Task: estimate the HISS + transition-state theory with a kT/h prefactor result for an N vacancy near the interface of Si3N4 deposited on the polar faces of Al0.25Ga0.75N (1.4 Å into the Al0.25Ga0.75N from interface 1, the metal face, (0001), of Al0.25Ga0.75N against Si3N4, total charge +2, reaction: H in the N vacancy → the vacancy + H on a nearby anion) (remark: one path at one site in one model; the products have a lower arrangement; not checked against measurements).
Answer: log10(k_reverse [s⁻¹]) at 125 °C, incl. ZPE -2.7 and log10(k_reverse [s⁻¹]) at 400 °C, incl. ZPE 3.9

Task: estimate the r2SCAN result for substitutional gallium on the titanium site in Al3Ti (space group I4/mmm, #139) (rich limits from the elemental reference phases or the onset of spontaneous vacancy formation, neglecting secondary compound phases) (remark: not checked against measurements).
Answer: dissolution energy of Ga from bulk Ga (Ti-rich) 2.68 eV and dissolution energy of Ga from bulk Ga (Al-rich) 0.93 eV